Calculated properties

## marcasite-type RuAs$_2$ in Pnnm
r2SCAN results
net spin moment: 0.00 Bohr magnetons per atom

## HfTi2TaN4 in Cmcm
r2SCAN results
bulk modulus K: 298 GPa